Calculated properties

| Formula | Case | Theory | Remark | Average ICOHP of the Cl-Al bonds for added Cl coordinated to 1 Al [eV] | avg. Cl-Al bond order from ICOBI, added Cl on 1 Al |
|---|---|---|---|---|---|
| hydroxylated α-Al2O3(1-102), with 4.1 terminal OH and 4.1 bridging OH per nm², after adsorbing 1.6 HCl per nm² | 1.22 nm² surface cell | r2SCAN+rVV10 | from a provisional projection; the starting surface has a lower form | -5.45 | 0.58 |